Calculated properties

Calculations on a (110)-oriented surface of MgRhNiIn in F-43m (d_slab = 4.4 Å) with PBEsol yield a theoretical band gap of 0.00 eV. With HSE06, we obtain for the (11-20) surface of In3Al2P4Sb in R3m (4.1 Å film) a theoretical band gap of 2.50 eV.